Simulation summary

r2SCAN+rVV10 predicts that KBaMg3As3 (P3m1) has a net spin moment of 0.00 Bohr magnetons per atom.